GGA-PBE predicts that ZrO2 [#62] has a directionally averaged hole effective mass (harmonic mean) of 2.081 m₀.
GGA-PBEsol gives MnFeGaAs [#4] (+1.5% biaxial strain in the (010) plane) a unit cell dimension a of 4.714 angstrom, a b lattice parameter of 4.579 angstrom, a lattice constant c of 4.759 angstrom, a crystallographic density D_x of 8.265 g/cc, an average nearest-neighbor distance of 2.360 angstrom and a shortest As nearest-neighbour distance of 2.331 angstrom.